{"compound": "amorphous HfO₂ with 6.7×10¹⁴ OH/cm²", "system": "reaction O-H* + HfCpCl3 → O-Hf(C5H5)Cl2* + HCl (HfCpCl3 = trichloro(cyclopentadienyl)hafnium) at a full inhibitor layer of acetic acid (bound by AcOH + OH* → C2H3O2* + H2O; 6.7 per nm²), less one molecule per cell,, surface cell area 1.19 nm²", "method": "HSE06-D3(BJ)//r2SCAN+rVV10", "remark": "not checked against measurements; a surface atom is drawn up, over an unknown barrier; one patch of a glass that a learned potential made", "reaction energy from the separated reactants to the adsorbed products [eV]": 0.73, "E(separated products) − E(separated reactants) [eV]": 1.10}
{"compound": "W(110) (clean surface)", "system": "reaction C4H4N* + H2O → pyrrole + OH* at a full inhibitor layer of pyrrole (bound by pyrrole → C4H4N* + ½ H2; 4.7 per nm²), surface cell area 1.48 nm²", "method": "optB88-vdW//r2SCAN+rVV10", "remark": "r2SCAN+rVV10 missed its lab check on layers' densities and losses", "surface reaction barrier starting from the adsorbed state [eV]": 0.83, "transition-state energy relative to the separated reactants [eV]": 0.36, "reaction energy from the separated reactants to the adsorbed products [eV]": -1.06, "E(separated products) − E(separated reactants) [eV]": -0.04, "reaction energy for desorption of the gaseous product [eV]": 1.01}